compound  system  theory  remark  defect-induced initial-state In 3d binding-energy shift for one atom 2.6 Å from the defect center (higher-valued of 2 site types at that distance) [eV]  initial-state O 1s XPS shift produced by the defect at a single atomic site 2.9 Å from its center [eV]  defect-induced chemical shift of the oxygen 1s binding energy (initial state, one atom, lower-valued of 2 environments at 3.0 Å from the defect centre) [eV]  defect-induced initial-state O 1s binding-energy shift for one atom 3.0 Å from the defect center (higher-valued of 2 site types at that distance) [eV]  initial-state Zn 2p XPS shift produced by the defect at a single atomic site 3.1 Å from its center [eV]  defect-induced chemical shift of the oxygen 1s binding energy (initial state, one atom, lower-valued of 2 environments at 3.2 Å from the defect centre) [eV]
a-Al₂O₃/a-In₃GaZn₂O₈ stack  O vacancy (charge +2; 5.2 Å into the amorphous In3GaZn2O8 from the interface; nearest its centre are Zn at 1.7 Å, O at 1.8 Å and Zn at 2.1 Å) in a stack  PBEsol on HSE06 geometries  atoms' shifts narrowly missed their lab check; one small model of the interface; includes a wider rearrangement of the stack  0.75  0.47  0.31  0.73  0.26  0.20